DFT results

MACE-MPA-0 (machine-learned potential) gives LaScO₂Se (Cmcm, No. 63) (+3.6% uniaxial strain along [100], other dimensions held) an energy relative to the unstrained cell of 12.08 meV/atom and a uniaxial stress, positive in tension of 5.777 GPa.

r2SCAN meta-GGA gives Ca₃GeO (Imma, No. 74) (+2.25% uniaxial strain along [010], other dimensions held) an energy relative to the unstrained cell of 4.058 meV/atom and a uniaxial stress, positive in tension of 2.686 GPa.